Computed values

hexagonal Ga2Co3Sm (P6/mmm) was studied in DFT (PBE), where its enthalpy of formation equals -0.34 eV per atom.
A nanosheet of CdMgCl4 was studied in PET-OMat-S (machine-learned potential), where its enthalpy of formation equals -1.65 eV per atom.